Compound	Case	Theory	Remark	Hf 4f core-level shift relative to the perfect crystal [eV]	Initial-state component of the hafnium 4f XPS chemical shift, referenced to the defect-free host [eV]	Screening contribution to the Hf 4f binding-energy shift with respect to the pristine crystal [eV]
monoclinic HfO2	O_i–Ti_Hf center, charge +2, atom: Hf with 8 O at 2.06 to 2.70 Å, 2.7 Å from the defect	r2SCAN ΔSCF	such values missed their lab check, which had only other elements; the frozen core may make Hf's shifts 10 to 20% too large	0.40	0.41	-0.01